Computed values

alpha-AlF3, O_i by DFT (r2SCAN) (remark: the spin is unsure; a lower state may be missing) → unpaired-electron count n_unp at a net charge of +1 1, unpaired-electron count n_unp at a net charge of 0 0.0, unpaired-electron count n_unp at a net charge of -1 1, O local moment for q = +1 (PAW sphere) 0.59 μ_B, O local moment for q = -1 (PAW sphere) 0.47 μ_B
a free-standing (100) film of 6 cation layers cut from antipolar orthorhombic (Pbca) HfO2, indexed on a 10.0 × 5.2 × 5.0 Å cell, at -3% biaxial strain, bare by HSE06 on r2SCAN+rVV10 geometries (remark: this method missed its lab check; it may have no barrier to the lower form; only metastable; the k-mesh can miss a band edge) → average bulk-referenced IP of the two surfaces 9.02 eV